Simulation summary

* MgPt2Co [C2/m]: SOGGA volume 14 Å³/atom